Simulation summary

Formula & Space group & System & Theory & Remark & Result \\
\hline
α-Al2O3 & R-3c & Ge on Al's site next to La on Al's site, in its lowest form at each charge & DFT-HSE06 & not checked against measurements & relaxation volume in charge state +1 with the Fermi level at the valence band maximum 19.1 Å³; relaxation volume for q = +1, E$_F$ at the CBM 27.3 Å³; ∂E^f/∂ε$_{biax}$, (001) plane, tensile ε > 0, q = +1, E$_F$ = VBM -555 meV/%; dE^f/dε under [100] uniaxial tension, charge state +1, E$_F$ = E$_V$ -195 meV/% \\
(2×1)-reconstructed Si(100) surface with each dimer atom capped by a single H & - & gain peak (mostly the antisymmetric C-H stretch of CH3 bonded to C; the lower in wavenumber of 2 such) in the infrared difference spectrum (after less before, reacting groups only, field normal to the surface, 20 cm-1 line width) of the step Si-H* + Ir(acac)3 → Si-Ir(acac)2* + Hacac, 1.2 nm² surface cell & r2SCAN+rVV10 & the product may have lower forms & harmonic frequency 3090 cm^-1 \\
wurtzite ZnO & #186 & osmium substitutional on zinc (OsZn), charge +3, spin 1/2, about Cs symmetry, nucleus: Zn with 3 O at 1.89 to 1.97 Å, 3.11 Å from the atom with the most spin & PBEsol on HSE06 geometries & the isotropic part lacks core polarization & a$_{iso}$(⁶⁷Zn) 19.3 MHz; ⁶⁷Zn anisotropic hyperfine constant b (A∥ = a + 2b) 0.63 MHz \\
ordered Hf$_{0.5}$Zr$_{0.5}$O$_2$ & #7 & scandium substitutional on hafnium complexed with an yttrium substitutional on zirconium (ScHf–YZr), ordered alloy, lowest-energy configuration for each charge state & DFT-HSE06 & not checked against measurements & defect relaxation volume for q = 0 10.8 Å³; formation energy sensitivity to equibiaxial tensile strain in the (001) plane for the defect with charge 0, ∂E$_{form}$/∂ε -140 meV/%; formation energy change per unit tensile strain under [100] uniaxial stress, defect charge 0 -1 meV/% \\